Calculated properties

Crystal  System  Theory  Cell parameter a [Å]  c lattice constant [Å]  ⟨d$_{NN}$⟩ (dopant site, 4-fold coordination) [Å]  Relative change in mean atomic volume [%]
reidite (ZrSiO$_4$)  substitutional chromium impurity at the silicon site, 1 in 8  r2SCAN  4.759  10.53  1.773  0.844